First-principles data

## Al₆CuLa₂Si₄ (101̄1) surface (R3̄m, No. 166), 3.6 Å thick
HSEsol results
remark: doubtful: it includes the strain energy of another functional's geometry
surface energy: 1.24 J/m²

## Hg3Zn2Te5 (C2), (100) surface, 20.0 Å film
HSE06 results
surface energy: 0.39 J/m²

## CoPd₃ (110) surface (P4/mmm, No. 123), 5.7 Å thick
EAM (force field) results
surface energy: 1.70 J/m²

## LiS₂Sn (101̄0) surface (R3̄m, No. 166), 4.3 Å thick
r2SCAN+D3(BJ)-ATM results
remark: doubtful: a label or description may not fit the structure that was computed
surface energy: 0.38 J/m²

## Co₄Sn₆Y (001) surface (I4̄2m, No. 121), 13.9 Å thick
HSE06 results
remark: doubtful: it includes the strain energy of another functional's geometry
surface energy: 1.11 J/m²

## Al₂Ti (010) surface (Pmmn, No. 59), 7.5 Å thick
r²SCAN results
surface energy: 1.63 J/m²

## AuSbSn₄ (001) surface (C2/c, No. 15), 5.9 Å thick
HISS results
remark: doubtful: it includes the strain energy of another functional's geometry
surface energy: 0.24 J/m²

## Ge₂LaNiZn (100) surface (I4̄m2, No. 119), 6.2 Å thick
PBEsol results
surface energy: 1.38 J/m²

## Ba₂Cl₆Sr (110) surface (Immm, No. 71), 8.2 Å thick
MS-PBEl results
remark: doubtful: it includes the strain energy of another functional's geometry
surface energy: 0.12 J/m²

## MoAs (P-6m2), (11-20) surface, 6.6 Å film
r²SCAN results
surface energy: 1.92 J/m²

## RbSbTe2 (R3m), (11-20) surface, 4.4 Å film
WC results
remark: doubtful: it includes the strain energy of another functional's geometry
surface energy: 0.25 J/m²

## AlGa₂Zr₆ (101̄0) surface (P6̄2m, No. 189), 19.5 Å thick
r2SCAN+SOC results
remark: doubtful: it includes the strain energy of another functional's geometry
surface energy: 1.90 J/m²